Within HSE03, CoNi5 (P4/mmm) (-0.8% uniaxial strain along [110]) (remark: doubtful: this method may have relaxed the cell to another structure than the given one) is found to have a strain energy Es of 0.285 meV/atom and a uniaxial stress (tension positive) of -0.929 GPa.

Mg2Si2P3Bi (C2) was studied in GW (G₀W₀@LDA), where its calculated direct gap Eg,dir equals 1.309 eV.

Within PET-OMAD-S (machine-learned potential), Cu3Au-type NbIr3 (remark: without LO-TO splitting) is found to have a highest optical phonon frequency at Γ of 164 cm^-1.

Sr2HfPtO6 (C2/m) (+1.5% biaxial strain in the (001) plane) was studied in r2SCAN, where its a-axis lattice constant equals 9.969 Å, its cell length b equals 5.744 Å, its lattice constant c equals 5.691 Å, its ρ_calc equals 8.139 g/cm3, its average nearest-neighbor distance equals 2.125 Å and its minimum first-shell coordination distance d_min of Pt equals 2.016 Å.

AgCuTlInS4 (I-4) was studied in HSE06, where its effective mass of electrons equals 0.10 m₀.

Within PBEsol, CdMgSSe (P-4m2) is found to have an effective mass of electrons of 0.16 m₀.

Within r2SCAN, CuPbF6 (R-3) is found to have an average DOS within approximately ±0.2 eV of the Fermi level of 0.345 states/eV per atom, a spin polarisation near the Fermi level of -99.66 % and a maximum site-projected spin moment of 0.867 μ_B.

Within HSE06, Ba2Bi2O7 (Imma) is found to have a calculated direct gap Eg,dir of 1.809 eV.

ordered MnIn0.5Al0.5 (P4/mmm) (on the lattice of Mn2InGa) was studied in WC, where its total magnetic moment per atom equals 1.21 Bohr magnetons per atom.

Within AM05, TiSi (P4/mmm) is found to have a calculated bandgap energy of 0.00 eV. Experiment gives TiSi (Pnma) a band gap of 0 eV (metallic, no gap).

Within SevenNet-0 (machine-learned potential), LaPtP (P63/mmc) is found to have a formation energy from the elements of -1.41 eV atom⁻¹.

CdZn3Se3Te (Pmm2) (+2.4% uniaxial strain along [010], other dimensions held) was studied in r2SCAN, where its lowest optical phonon frequency at Γ (imaginary shown as negative) equals 46.81 cm^-1.

Within r2SCAN+D3(BJ)-ATM, Ga3NAs2 (I-4m2) is found to have an average volume per atom of 18.2 A^3/atom.

Within optB88-vdW, ScRhPt2 (P4/mmm) (+2% uniaxial strain along [100]) is found to have an average volume per atom of 15.9 A^3/atom.

PtSnSb (Pmn21) was studied in MS-PBEl, where its average DOS within approximately ±0.2 eV of the Fermi level equals 0.329 states/eV per atom.

Within SevenNet-l3i5 (machine-learned potential), ordered Ba0.8Ca0.2O (I4/m) is found to have a polycrystalline shear modulus in the Voigt-Reuss-Hill approximation of 37.25 GPa, a VRH Young's modulus of 94.73 GPa, a C11 of 119.0 GPa, a C12 of 45.75 GPa, a C13 of 43.59 GPa and a C33 of 117.5 GPa.

Ca2Cu3Sb (R-3m) was studied in TM, where its formation energy from the elements equals -0.22 eV atom⁻¹.

Mg2Zn3S3Se2 (R3m) was studied in PBEsol, where its lowest optical phonon frequency at Γ (imaginary shown as negative) equals 35.71 cm^-1.

Within RS-DDH, K2MgGeSe4 (I-42m) (+1.2% biaxial strain in the (110) plane) is found to have a calculated direct gap Eg,dir of 3.478 eV.

Within r2SCAN+rVV10, In2AlNAs2 (I-4m2) (+1% biaxial strain in the (001) plane) is found to have an average volume per atom of 21.8 A^3/atom.

Sc2Si (P63/mmc) was studied in SevenNet-l3i5 (machine-learned potential), where its lowest optical phonon frequency at Γ (imaginary shown as negative) equals 121.7 cm^-1.

LaYTl2Te2S2 (P2/m) was studied in BEEF-vdW, where its reciprocal of the direction-averaged inverse hole effective mass equals 0.305 m₀.

Within TASK, Cd4HgZnS6 (P3m1) is found to have a reciprocal of the direction-averaged inverse hole effective mass of 0.502 m₀.

Ru2GaP (P4/mmm) was studied in PBEsol, where its average volume per atom equals 12.7 A^3/atom.

Within r2SCAN, CsLiZrF6 (P312) is found to have a reciprocal of the direction-averaged inverse hole effective mass of 2.471 m₀.

Within r2SCAN+rVV10, GeAs2Te4 (R-3m) (+2.4% biaxial strain in the (0001) plane) (remark: doubtful: the gap is so narrow that the bands may be crossed or inverted) is found to have a calculated direct gap Eg,dir of 0.212 eV.

Within PBEsol, BaAl2PtSi (I4mm) is found to have a calculated bandgap energy of 0.00 eV.

Sr3HgF8 (Pm-3m) was studied in TASK, where its calculated bandgap energy equals 5.10 eV.

Within HSE06, YRhTe (F-43m) is found to have a calculated bandgap energy of 0.89 eV.

Within PBEsol, ScSnO2 (R-3m) (on the lattice of InSnO2) is found to have a calculated bandgap energy of 0.00 eV.

Within r2SCAN, HfTiCN (Pmn21) is found to have an average DOS within approximately ±0.2 eV of the Fermi level of 0.271 states/eV per atom.

Sb4Se4I3Cl (Cm) was studied in rVV10, where its effective mass of electrons equals 0.25 m₀.